We ran PET-OMat-S (machine-learned potential) on Hf3TiGa4Sb4 (I4mm) and found that its ΔEf is -0.32 eV per atom.
When Cs2PbBr2ClI (I4mm) is calculated with r2SCAN+rVV10 (remark: doubtful: it includes the strain energy of another functional's geometry), the ΔEf is -1.76 eV per atom.